Calculated properties

Formula  Space group  System  Theory  Result
CuPd3O4  #69  -  r2SCAN+U  magnetic moment 0.00 μB/atom
VWO4  #109  -  r2SCAN+DMFT at 600 K with no U on the anions  photon energy at which an insulator's absorption reaches 5 per μm by DMFT 1.1 eV; solar absorptance of a 200 nm film by DMFT 78 %; absorption coefficient at 633 nm by DMFT 20.6 per μm; reflectance at 633 nm by DMFT 23 %
Cu21OTe16  #6  wavelength: 633, thickness: 10  DFT (r2SCAN)  redness a* 1; yellowness b* -17; chroma C* 17; share of sunlight that a flat surface absorbs 53 %; transmittance of daylight through a film 10 nm thick 66 %; width of the hyperbolic range of photon energy 0.00 eV
Ta2V4O9  P-3c1  -  DFT (r2SCAN)  volume 11.0 Å³/atom
AgAs2  Pca21  -  AMSET without the carriers' screening of phonons (r2SCAN's bands fitted to HSE06's, with spin-orbit coupling)  Seebeck coefficient with 10¹⁹ electrons per cm³ at 600 K by AMSET -432 μV/K; rate at which polar phonons scatter electrons in the pure crystal at 600 K 28.9 per ps; share of polar phonons in the pure crystal's scattering of electrons at 600 K 69 %; conductivity with 10¹⁹ electrons per cm³ at 600 K by AMSET 69 S/cm
Mn2NiBe  #129  (201)-oriented surface  DFT (r2SCAN)  surface energy 2.14 J/m2
W2Si3As3S4  #174  -  r2SCAN+D4  volume 21.4 Å³/atom
ErIrBe4  F-43m  element: Ir  r2SCAN, harmonic  lowest optical phonon at Γ (negative if imaginary) by r2SCAN 138 cm⁻¹; highest phonon at Γ without the LO shift by r2SCAN 613 cm⁻¹; lowest phonon among the waves that double the cell (negative if imaginary) by r2SCAN 58 cm⁻¹; most imaginary phonon (negative, or 0 if there is none) by r2SCAN 0 cm⁻¹; top of the phonon spectrum by r2SCAN 613 cm⁻¹; mean phonon frequency by r2SCAN 352 cm⁻¹
PbCeN  #129  -  DFT (r2SCAN)  volume 22.6 Å³/atom
W3Al  #225  -  r2SCAN, from the Fermi surface  mean plasma frequency 5.82 eV
LiCa2Mg3  #194  -  DFT (r2SCAN)  density 1.58 g/cm³; energy above competing phases 1 meV/atom; cohesive energy 1.92 eV/atom; states at Fermi level 0.63 per eV per atom
YZr5N4  #12  (11-2)-oriented surface  DFT (r2SCAN)  surface energy 1.54 J/m2
LiCa2N8  #123  -  G₀W₀@r2SCAN  narrowing of the bands at the Fermi level by G0W0 from r2SCAN 5 %; occupied bandwidth by G0W0 from r2SCAN 2.07 eV; quasiparticle weight Z at the Fermi level by G0W0 from r2SCAN 0.60
BeSiP2  P-4m2  -  DFT (r2SCAN)  formation energy -0.44 eV/atom
Cu2NiO2  #15  -  r2SCAN+U  density 5.77 g/cm³; energy above competing phases 168 meV/atom
LiBiS2  Fd-3m  -  DFT (r2SCAN)  magnetic moment 0.00 μB/atom